the reaction Co(iPr-dad)* → Co(CH3CH(CH3)NCHCNCH(CH3)CH3)* + H* on Si-terminated CoSi2(111) (iPr-dad: 1,4-diisopropyl-1,4-diazabutadiene) was studied in harmonic transition-state theory on r2SCAN+rVV10//rev-vdW-DF2 (remark: the same calculation in rev-vdW-DF2 missed its lab check on barriers; the barrier may be too low, as DFT didn't follow the whole path), where its log10 of the forward rate constant in s⁻¹ (200 °C) equals 5.4, its log10 of the forward rate constant in s⁻¹ (300 °C) equals 6.8, its log10 of the forward rate constant in s⁻¹ (400 °C) equals 7.8 and its log10 of the backward rate constant in s⁻¹ (300 °C, per site at unit coverages) equals 1.0.
MoO(OH)Cl<sub>2</sub>* dissociation to Mo(OH)Cl<sub>2</sub>* and O* on the Mo/N termination of β-Mo<sub>2</sub>N(001) was studied in harmonic transition-state theory on RPBE//rev-vdW-DF2 (remark: the program warned about an electronic state), where its log10 of the forward rate constant in s⁻¹ (200 °C) equals -1.0, its log10 of the forward rate constant in s⁻¹ (300 °C) equals 1.6, its log10 of the forward rate constant in s⁻¹ (400 °C) equals 3.4 and its log10 of the backward rate constant in s⁻¹ (300 °C, per site at unit coverages) equals 10.6.
the reaction AlH(N(CH3)3)* → AlH* + N(CH3)3* on Pt(111) was studied in harmonic transition-state theory on r2SCAN+rVV10//rev-vdW-DF2 (remark: the same calculation in rev-vdW-DF2 missed its lab check on barriers; a pose with a barely broken bond is lower), where its log10 of the forward rate constant in s⁻¹ (200 °C) equals 5.1, its log10 of the forward rate constant in s⁻¹ (300 °C) equals 6.5 and its log10 of the forward rate constant in s⁻¹ (400 °C) equals 7.5.
the reaction AlH3* → AlH2* + H* on Al/Ni-terminated NiAl(110) was studied in harmonic transition-state theory on optB88-vdW//rev-vdW-DF2 (remark: the same calculation in rev-vdW-DF2 missed its lab check on barriers), where its log10 of the forward rate constant in s⁻¹ (200 °C) equals 12.9, its log10 of the forward rate constant in s⁻¹ (300 °C) equals 13.1, its log10 of the forward rate constant in s⁻¹ (400 °C) equals 13.1, its log10 of the backward rate constant in s⁻¹ (300 °C, per site at unit coverages) equals 11.4 and its log10 of the reaction probability per collision from the gas (300 °C) equals 0.0.
the surface reaction cyclo[CH(O)CHCHCHCHCHCHCH](ads) → cyclo[CHCHCHCHCHCHCHCH](ads) + O(ads) on Cu(111) was studied in harmonic transition-state theory on RPBE//rev-vdW-DF2, where its log10 of the forward rate constant in s⁻¹ (200 °C) equals 12.1, its log10 of the forward rate constant in s⁻¹ (300 °C) equals 12.4, its log10 of the forward rate constant in s⁻¹ (400 °C) equals 12.5 and its log10 of the backward rate constant in s⁻¹ (300 °C, per site at unit coverages) equals 6.6.
Within harmonic transition-state theory on rev-vdW-DF2, the reaction Al(C2H5)2I* → Al(C2H5)I* + C2H5* on Al-terminated Al3Ta(110) (remark: this method missed its lab check on barriers; no saddle was found on the path) is found to have a log10 of the forward rate constant in s⁻¹ (200 °C) of 11.8, a log10 of the forward rate constant in s⁻¹ (300 °C) of 12.2, a log10 of the forward rate constant in s⁻¹ (400 °C) of 12.6, a log10 of the backward rate constant in s⁻¹ (300 °C, per site at unit coverages) of 13.1 and a log10 of the reaction probability per collision from the gas (300 °C) of 0.0.
the reaction Me-amd* → CH3NC(CH3)NCH2* + H* on Al/Sc-terminated Al3Sc(111) (Me-amd: N,N'-dimethylacetamidinate) was studied in harmonic transition-state theory on RPBE//rev-vdW-DF2, where its log10 of the forward rate constant in s⁻¹ (200 °C) equals 2.0, its log10 of the forward rate constant in s⁻¹ (300 °C) equals 3.9, its log10 of the forward rate constant in s⁻¹ (400 °C) equals 5.2 and its log10 of the backward rate constant in s⁻¹ (300 °C, per site at unit coverages) equals 0.1.
Within harmonic transition-state theory on RPBE//rev-vdW-DF2, the reaction SiH2OH* → SiHOH* + H* on Si-terminated Mo3Si(110) is found to have a log10 of the forward rate constant in s⁻¹ (200 °C) of 11.6, a log10 of the forward rate constant in s⁻¹ (300 °C) of 11.9 and a log10 of the forward rate constant in s⁻¹ (400 °C) of 12.1.
Within harmonic transition-state theory on optB88-vdW//rev-vdW-DF2, the surface reaction SiCl<sub>2</sub>N(C(CH<sub>3</sub>)(NCH(CH<sub>3</sub>)<sub>2</sub>))(CH(CH<sub>3</sub>)<sub>2</sub>)(ads) → iPr-amd(ads) + SiCl<sub>2</sub>(ads) on NiSi<sub>2</sub>(111) with Si termination (iPr-amd: N,N'-diisopropylacetamidinate) (remark: the same calculation in rev-vdW-DF2 missed its lab check on barriers) is found to have a log10 of the forward rate constant in s⁻¹ (200 °C) of 3.5, a log10 of the forward rate constant in s⁻¹ (300 °C) of 5.1, a log10 of the forward rate constant in s⁻¹ (400 °C) of 6.3 and a log10 of the backward rate constant in s⁻¹ (300 °C, per site at unit coverages) of 4.0.
RuO* + * → Ru* + O* on Ru(0001), with * a surface site was studied in harmonic transition-state theory on rev-vdW-DF2 (remark: this method missed its lab check on barriers), where its log10 of the forward rate constant in s⁻¹ (200 °C) equals 8.8, its log10 of the forward rate constant in s⁻¹ (300 °C) equals 9.4, its log10 of the forward rate constant in s⁻¹ (400 °C) equals 9.8 and its log10 of the backward rate constant in s⁻¹ (300 °C, per site at unit coverages) equals 5.7.
Within harmonic transition-state theory on RPBE//rev-vdW-DF2, the Cl-transfer step from adsorbed SiHCl<sub>3</sub> to the Ir(111) surface, SiHCl<sub>3</sub>* → SiHCl<sub>2</sub>* + Cl* (remark: it probably has a faster way to split; the saddle is mainly another motion than the bond's breaking; the reactant is unbound in this method, so this means little) is found to have a log10 of the forward rate constant in s⁻¹ (200 °C) of 1.6, a log10 of the forward rate constant in s⁻¹ (300 °C) of 3.4 and a log10 of the forward rate constant in s⁻¹ (400 °C) of 4.7.
the dissociation of adsorbed SiClN(CH<sub>3</sub>)<sub>2</sub> into adsorbed N(CH<sub>3</sub>)<sub>2</sub> and SiCl on Si-terminated hexagonal MoSi<sub>2</sub>(10-11) was studied in harmonic transition-state theory on rev-vdW-DF2 (remark: this method missed its lab check on barriers; the surface itself rearranges), where its log10 of the forward rate constant in s⁻¹ (200 °C) equals 8.4, its log10 of the forward rate constant in s⁻¹ (300 °C) equals 9.2, its log10 of the forward rate constant in s⁻¹ (400 °C) equals 9.8 and its log10 of the backward rate constant in s⁻¹ (300 °C, per site at unit coverages) equals 8.3.
the reaction BBB* → B2* + B* on Si-terminated TaSi2(10-12) was studied in harmonic transition-state theory on RPBE//rev-vdW-DF2 (remark: the surface itself rearranges; the saddle has no imaginary mode on a rigid slab), where its log10 of the forward rate constant in s⁻¹ (200 °C) equals 8.4, its log10 of the forward rate constant in s⁻¹ (300 °C) equals 9.2 and its log10 of the forward rate constant in s⁻¹ (400 °C) equals 9.7.
HN(CH<sub>3</sub>)<sub>2</sub>* dissociation to N(CH<sub>3</sub>)<sub>2</sub>* + H* on the (110) face of the γ phase of TiAl, Al-terminated was studied in harmonic transition-state theory on r2SCAN+rVV10//rev-vdW-DF2 (remark: the same calculation in rev-vdW-DF2 missed its lab check on barriers; the slab's lower magnetic state isn't used), where its log10 of the forward rate constant in s⁻¹ (200 °C) equals 3.0, its log10 of the forward rate constant in s⁻¹ (300 °C) equals 4.8, its log10 of the forward rate constant in s⁻¹ (400 °C) equals 6.1, its log10 of the backward rate constant in s⁻¹ (300 °C, per site at unit coverages) equals 1.2 and its log10 of the reaction probability per collision from the gas (300 °C) equals -1.7.
the reaction Ni(dmap)2* + O* → Ni(CH3N(CH3)CH2C(CH3)O)(dmap)* + OH* on Ni(111) (dmap: 1-dimethylamino-2-propoxide) was studied in harmonic transition-state theory on r2SCAN+rVV10//rev-vdW-DF2 (remark: the same calculation in rev-vdW-DF2 missed its lab check on barriers), where its log10 of the forward rate constant in s⁻¹ (200 °C, per site at unit coverages) equals 1.3, its log10 of the forward rate constant in s⁻¹ (300 °C, per site at unit coverages) equals 3.5, its log10 of the forward rate constant in s⁻¹ (400 °C, per site at unit coverages) equals 5.1 and its log10 of the backward rate constant in s⁻¹ (300 °C, per site at unit coverages) equals 2.7.
the dissociation of adsorbed CH<sub>3</sub>NH<sub>2</sub> into adsorbed CH<sub>3</sub> and NH<sub>2</sub> on the Al-terminated RuAl(100) surface was studied in harmonic transition-state theory on RPBE//rev-vdW-DF2 (remark: the program warned about an electronic state), where its log10 of the forward rate constant in s⁻¹ (200 °C) equals -4.2, its log10 of the forward rate constant in s⁻¹ (300 °C) equals -1.1 and its log10 of the forward rate constant in s⁻¹ (400 °C) equals 1.1.